Crystal	System	Functional	Remark	Result
polar orthorhombic (Pca21) HfO2 with Sr on 6.25% of the cation sites and compensating vacancies on 3.12% of the O sites, with the dopants filling adjacent cation planes in turn, normal to the polar phase's c axis	stress-free, Hf30Sr2O62 cell, single domain, axis 1 the long one and 3 along the polarization as counted from fluorite	r2SCAN+rVV10	not checked against measurements	piezoelectric coefficient e<sub>33</sub> -1.45 C/m²; piezoelectric coefficient e<sub>31</sub> -1.27 C/m²; piezoelectric coefficient e<sub>32</sub> -2.24 C/m²; piezoelectric coefficient e<sub>15</sub> -0.14 C/m²; piezoelectric coefficient e<sub>24</sub> 0.51 C/m²
Si-Si bond cleavage in Si(SiH<sub>3</sub>)<sub>2</sub>(OH)-SiH<sub>3</sub> (a cluster model of silicon) by F⁻ in aqueous solution	6 additional explicit water molecules, 1 M etchant, associative mechanism	ωB97M-V/SMD//B3LYP-D4	this method missed its lab check; the change with temperature is unreliable; rough, as its top isn't a saddle	ΔG‡ at 80 °C (maximum rise in G from the reactants or any prior minimum) 69.4 kJ/mol; decadic logarithm of the Eyring–Polanyi rate per bond in s⁻¹ at 80 °C with etchant at 1 mol dm⁻³ 2.6
a-InGaO (In:Ga = 3:1)	O atom (bonded to 2 In and 1 Ga at 1.85 to 2.21 Å), pristine, quenched model 1	HSE06 on r2SCAN geometries	such values missed their lab check; a learned potential made the glass	oxygen-17 quadrupolar coupling C_Q 4.61 MHz
2H-molybdenum ditelluride	arsenic incorporated on the molybdenum sublattice (As<sub>Mo</sub>)	DD-RSH-CAM	a charge may not be stable; this method missed its lab check	(2-/-) double acceptor level above the valence band 0.92 eV; (2-/-) double acceptor level below the conduction band 0.22 eV
clean (0001) surface of ruthenium	tetrakis(ethylmethylamido)hafnium adsorbed on a full inhibitor layer of acetylacetone (enol) (bound by Hacac → C5H7O2* + ½ H2; 2.5 per nm²), less one molecule per cell,, in-plane cell area 1.57 nm²	r2SCAN+rVV10	not checked against measurements	energy change on adsorption of the intact molecule (negative if bound) -1.39 eV
gas-phase reaction Sn(tBu)(NMe2)3 + HF → Sn(tBu)F(NMe2)2 + HNMe2	-	ωB97M-V//PBE0-D3(BJ)	not checked against measurements; the reactants first form a complex; the barrier from the reactants' complex may be much higher	ΔH‡ (298 K), one step, relative to separated reactants -62.5 kJ/mol; single-step activation free energy from separated reactants at 298 K and 1 bar -16 kJ/mol; single-step activation free energy from separated reactants at 500 K and 1 bar 15 kJ/mol; single-step activation free energy from separated reactants at 700 K and 1 bar 47 kJ/mol
wurtzite Ga<sub>0.75</sub>Sc<sub>0.25</sub>N containing 4.17 at.% lutetium relative to total cations	fully relaxed, single Ga<sub>34</sub>Sc<sub>12</sub>Lu<sub>2</sub>N<sub>48</sub> SQS	r2SCAN+rVV10	not checked against measurements	c-axis longitudinal acoustic velocity with piezoelectric stiffening 7.00 km s⁻¹
the aqueous cleavage of the In-N bond of In(OH)2(H2O)-NH2 (a cluster model of InN) by HF	3 further explicit waters, etchant at 1 mol/L, a path on which the metal first binds the new group	ωB97M-V/C-PCM//B3LYP-D4	this method missed its lab check; the change with temperature is unreliable; the metal has fewer neighbors than in many solids, so may react far more easily than its film; the metal may hold too few waters; ωB97M-V's barriers on metals are below measured ones	decadic logarithm of the Eyring–Polanyi rate per bond in s⁻¹ at 80 °C with etchant at 1 mol dm⁻³ 5.3
gas-phase reaction NiCl2 + H2 → NiHCl + HCl	-	ωB97M-V//PBE0-D3(BJ)	not checked against measurements; the program warned about an electronic state	ΔH<sub>rxn</sub> at 298 K 133.0 kJ/mol; Gibbs free energy of reaction at 298 K and 1 bar 121 kJ/mol; Gibbs free energy of reaction at 500 K and 1 bar 112 kJ/mol; Gibbs free energy of reaction at 700 K and 1 bar 104 kJ/mol
gas-phase reaction Ti(NEt2)(OMe)3 → Ti(NHEt)(OMe)3 + C2H4	-	transition-state theory on r2SCAN-D4//PBE0-D3(BJ)	not checked against measurements	log10 k∞ (s⁻¹) at 200 °C -16.1; log10 k∞ (s⁻¹) at 300 °C -10.9; log10 k∞ (s⁻¹) at 400 °C -7.3
dissociation of an isolated InCl(NH<sub>2</sub>) molecule into In(NH<sub>2</sub>) and Cl⁻ upon capture of a free electron	-	ωB97M-V//ωB97X-D3(BJ)	not checked against measurements	thermochemical threshold at 0 K -1.31 eV
gas-phase ion-pair formation e⁻ + BMe(PH3) → B(PH3)⁺ + CH3⁻ + e⁻	-	r2SCAN-D4//ωB97X-D3(BJ)	not checked against measurements; a ground state's spin is unsure	thermochemical threshold at 0 K 11.12 eV
low-density amorphous structure of InGaZnO<sub>4</sub> at 5.53 grams per cubic centimetre	In atom (bonded to 5 O at 2.05 to 2.29 Å), pristine, quenched model 5	r2SCAN	such values missed their lab check, which had only other elements; a learned potential made the glass	¹¹⁵In nuclear quadrupole coupling constant (C_Q) -250 MHz; asymmetry parameter η of the electric field gradient tensor 0.89
B3-type GaN with cation-site occupancies of 16.7% Mg and 16.7% Zr	fully relaxed, single Ga<sub>32</sub>Mg<sub>8</sub>Zr<sub>8</sub>N<sub>48</sub> SQS	HSE06 on r2SCAN+rVV10 geometries	not checked against measurements; sensitive to the k-mesh or electronic state	energy relative to the wurtzite phase 35.8 meV per formula unit
bare α-Al2O3(0001)	C atom (bonded to 3 F and C; one of 2 alike) of intact adsorbed hexafluoroacetylacetone (enol), coverage 0.73 per nm²	PBEsol ΔSCF on r2SCAN+rVV10 geometries	not checked against measurements; at best metastable, as a reacted form is lower; a bond of the surface opens; less sure, as electrons probably drifted into a level that the hole pulls down	C 1s photoelectron binding-energy shift ΔE<sub>b</sub> measured from the C of a free hexafluoroacetylacetone (Hhfac) molecule that is bonded to 3 F and C at heavy-atom distances of 1.32, 1.34, 1.35 and 1.54 Å -0.82 eV
isolated neutral Si–Ta atom pair	lowest potential curve found, separated-atom asymptote set to zero	scalar-relativistic CCSD(T)	not checked against measurements; lacks spin-orbit coupling, which matters here	pair potential V(r) at r = 0.9 Å 186.4 eV; pair potential V(r) at r = 1 Å 118.9 eV; pair potential V(r) at r = 1.1 Å 75.28 eV; pair potential V(r) at r = 1.2 Å 47.93 eV; pair potential V(r) at r = 1.3 Å 30.78 eV; pair potential V(r) at r = 1.5 Å 12.02 eV